According to r²SCAN+U, CaV<sub>2</sub>O<sub>5</sub> in No. 59 has a formation energy of -2.8 eV/atom. According to r²SCAN+rVV10, NaInTe<sub>2</sub> in No. 72 has a density of 5.27 g/cm³ and a cohesive energy of 2.93 eV/atom. At the DFT (r2SCAN) level, Hf<sub>6</sub>C<sub>5</sub>N in No. 12 shows a highest vibration at Γ, without the longitudinal shift of 704 cm⁻¹, a lowest optical vibration of 123 cm⁻¹ and a root-mean-square frequency of the vibrations of 416 cm⁻¹. According to DFT (r2SCAN), YCo2SiC in Cmcm has a formation energy of -0.6 eV/atom. At the DFT (r2SCAN) level, Ba3Al5 in P63/mmc shows a calculated band gap of 0.0 eV. According to DFT (r2SCAN), VAu<sub>5</sub> in No. 12 has a calculated band gap of 0.0 eV. According to r²SCAN+U, CdCl2-type nickel dioxide has a calculated band gap of 1.7 eV. According to r²SCAN+rVV10, ErO3Rb3 in C2/m has a volume of 23 Å³/atom. According to rev-vdW-DF2, Pd<sub>3</sub>Ag<sub>5</sub> in No. 65 has a formation energy of -0.1 eV/atom. At the DFT (r2SCAN) level, the (130) surface of CaBi2 in Cmcm shows a work function of 3.7 eV. According to DFT (r2SCAN), Ti<sub>2</sub>MoB<sub>6</sub> in No. 191 has a formation energy of -0.9 eV/atom. According to DFT (r2SCAN), Zr<sub>2</sub>NbC<sub>3</sub> in No. 62 has a calculated band gap of 0.0 eV. According to r²SCAN's bands fitted to HSE06's (with spin-orbit coupling), ordered Hg<sub>0.5</sub>Cd<sub>0.5</sub>Te in No. 115 has a band gap of the bands used, in HSE06 with spin-orbit coupling of 0.45 eV. According to strained cells' levels (r²SCAN, without spin-orbit coupling), NaBiTe<sub>2</sub> in No. 166 has an electrons' deformation potential of 4.1 eV. At the r²SCAN+rVV10 level, the (010) facet of In<sub>4</sub>Se<sub>3</sub> (tetraindium triselenide) in No. 58 shows a surface energy of 0.4 J/m2. At the DFT (r2SCAN) level, Sc<sub>7</sub>Si<sub>2</sub>Te<sub>2</sub> in No. 44 shows a shear modulus of 43 GPa and a Young's modulus of 109 GPa. At the isotropic Eliashberg theory in PBEsol level, AgCd5 in Cm shows a superconducting temperature by isotropic Eliashberg theory of 0.0 K. According to DFT (r2SCAN), Fe<sub>2</sub>Ni in No. 63 has a volume of 12 Å³/atom. At the Boltzmann equation in r²SCAN level, TiSn<sub>2</sub>O<sub>4</sub> in No. 135 (temperature: 300) shows a mean lattice thermal conductivity at 300 K by the Boltzmann equation in r2SCAN of 3.35 W/(m K), a lattice thermal conductivity in its worst direction at 300 K by the Boltzmann equation in r2SCAN of 2.19 W/(m K), a ratio of the best direction's lattice thermal conductivity to the worst's at 300 K by the Boltzmann equation in r2SCAN of 2.60, a mean width of the phonons, as a share of their frequency, at 300 K by the Boltzmann equation in r2SCAN of 5.60 % and a share of the lattice thermal conductivity that is tunnelling between modes at 300 K by the Boltzmann equation in r2SCAN of 16.82 %. According to PBEsol, with the gap widened to HSE06's, Cd3In2S6 in Cm (carriers: holes) has an electronic permittivity with the gap widened to HSE06's of 5.3 and a static permittivity with the gap widened to HSE06's of 8.9. At the r²SCAN+U level, CuNiMnO<sub>4</sub> in No. 95 shows a lowest optical vibration at Γ of 65 cm⁻¹. At the ensemble Monte Carlo (on r²SCAN's valleys corrected by HSE06) level, CaIn<sub>2</sub>P<sub>2</sub> in No. 194 shows a fall of the electrons' velocity between the field of its maximum and twice that field of 19 %, a maximum drift velocity of electrons of 1.08 10⁷ cm/s, a field at which electrons reach 90% of their maximum velocity of 30 kV/cm, an electron mobility along the field by Monte Carlo of 540 cm²/(V s), a mean energy of electrons at 100 kV/cm of 0.186 eV and a mean velocity of electrons over their first 50 nm at 100 kV/cm of 1.07 10⁷ cm/s. According to hybrid DFT (HSE06), MgZn2BeO4 in Pmn21 (temperature: 300) has a lattice thermal conductivity in its best direction at 300 K by the Boltzmann equation in HSE06 of 24.14 W/(m K), a mean lattice thermal conductivity with one isotope of each element at 300 K by the Boltzmann equation in HSE06 of 23.41 W/(m K), a share of the heat-carrying phonons' scattering that is by four-phonon collisions at 300 K by the Boltzmann equation in HSE06 of 4.0 %, a free path beyond which half of the heat is carried at 300 K by the Boltzmann equation in HSE06 of 134.2 nm, a lattice thermal conductivity along a at 300 K by the Boltzmann equation in HSE06 of 24.14 W/(m K) and a lattice thermal conductivity along b at 300 K by the Boltzmann equation in HSE06 of 19.27 W/(m K). According to DFT (r2SCAN), LaMnN<sub>3</sub> in No. 12 has a formation energy of -0.9 eV/atom. At the DFT (r2SCAN) level, HfIrZn in No. 62 shows a shear modulus of 39 GPa and a Young's modulus of 109 GPa. At the r²SCAN+rVV10 level, Zn2Ge2As3P in C2 shows a volume of 22 Å³/atom. At the r²SCAN+rVV10 level, Sb<sub>2</sub>Se<sub>2</sub>S in No. 62 shows a magnetic moment of 0.0 μB/atom. According to hybrid DFT (HSE06), ordered AlAs<sub>0.5</sub>P<sub>0.5</sub> in No. 115 has a calculated least direct gap of 2.13 eV, a density of 3.06 g/cm³ and an energy above competing phases of 8 meV/atom. At the DFT-PBEsol level, the (30-31) surface of Ni3InGa2 in P6/mmm (no spin) shows a surface energy of 1.6 J/m2. At the PBEsol, with independent particles level, Mg3ZnGa3 in C2/m (gap: HSE06, wavelength: 365, period: 100, width: 30, height: 150) shows a film's refractive index n at 365 nm of 1.04 and a film's extinction coefficient k at 365 nm of 3.90. At the r²SCAN+rVV10 level, CaB<sub>2</sub>C<sub>6</sub> in No. 66 shows a volume of 11 Å³/atom. According to DFT (r2SCAN), SrPdAs in No. 194 has a magnetic moment of 0.0 μB/atom.